Computed values

Within DFT (LDA), Rh substituting for Au in Au (Im-3m) (1 in 32) is found to have an average DOS within approximately ±0.4 eV of the Fermi level of 0.372 states/eV per atom.
Within DFT-HSE06, Co substituting for Si (site 1 of 3) in Ta5Si3 (Fmmm) (1 in 12) is found to have an average DOS within approximately ±0.4 eV of the Fermi level of 0.286 states/eV per atom.
Within DFT-HSE06, neutral H at an interstitial site (H$_{i}$) in ScCoZn (P31m, #157) (periodic cell with 27 atoms) is found to have an average DOS within approximately ±0.4 eV of the Fermi level of 0.532 states/eV per atom.
Within DFT-HSE06, the (10-10) surface of Ti3Pd4In2 (P-3m1) (7.7 Å film) (remark: doubtful: it includes the strain energy of another functional's geometry) is found to have a specific surface energy of 1.55 J/m2.
Co$_2$AlSi(110) surface (P4/mmm, #123) (slab thickness = 7.6 Å) was studied in DFT-r2SCAN, where its specific surface energy equals 2.11 J/m2.
Within DFT-r2SCAN, a (101)-oriented slab of TiAg (t ≈ 14 Å, outermost Ag atoms replaced with Au) is found to have an average DOS within approximately ±0.2 eV of the Fermi level of 0.663 states/eV per atom.
Within DFT-PBEsol, Pt4Cu2InGa (I4/mmm) is found to have a formation energy per atom of -0.41 eV per atom.
Au at the Cu position (Au$_{Cu}$) (site 3 of 4) in ordered Hf$_{0.5}$Zr$_{0.5}$Cu$_3$ (Pmm2, #25) (on 1 of 24 sublattice sites) was studied in DFT-r2SCAN, where its ΔE$_{sub}$ equals -0.55 eV.
Within DFT-PBEsol, CaYIr$_2$Ga (Imm2, #44) is found to have a lowest optical phonon frequency at Γ (imaginary shown as negative) of 90.19 cm^-1.
MgPb$_2$SSe$_2$ (Imm2, #44) was studied in HISS, where its calculated band gap equals 1.16 eV.
Pd at the Ti position (Pd$_{Ti}$) in beta-dialuminium titanium pentaoxide (on 1 of 6 sublattice sites) was studied in evGW0@PBEsol, where its calculated widest DOS gap near the Fermi level E$_F$ equals 3.760 eV and its calculated E$_{LUMO}$ − E$_{HOMO}$ equals 3.760 eV.
A neutral vacancy on the Ge sublattice (V$_{Ge}$) (4-fold site) in Sr$_2$Cu$_4$AlGe$_3$ (P$\bar{4}$m2, #115) (30-atom supercell, referenced to the pure elements) was studied in r2SCAN+SOC (remark: doubtful: it includes the strain energy of another functional's geometry), where its formation energy equals 2.14 eV.
Within HSE12, Pd at the Pt position (Pd$_{Pt}$) in CaLaPt$_4$ (F$\bar{4}$3m, #216) (on 1 of 16 sublattice sites) is found to have an average DOS within approximately ±0.4 eV of the Fermi level of 0.478 states/eV per atom.
Within DFT-r2SCAN, Ga$_4$N$_3$P(11$\bar{2}$0) surface (R3m, #160) (slab thickness = 5.0 Å) is found to have a mean nearest-neighbour distance of 1.941 Å, a film thickness measured between the outermost atomic centers of 4.452 Å and a shortest interatomic distance of 1.850 Å.
ZrPtPdIn(110) surface (F$\bar{4}$3m, #216) (slab thickness = 9.3 Å) was studied in DFT-PBEsol, where its average DOS within approximately ±0.2 eV of the Fermi level equals 0.657 states/eV per atom.
Within DFT-HSE06, a neutral Si interstitial in X2-Sc2SiO5 (C2/c) (32-atom cell) (remark: doubtful) is found to have a calculated widest DOS gap near the Fermi level E$_F$ of 2.299 eV.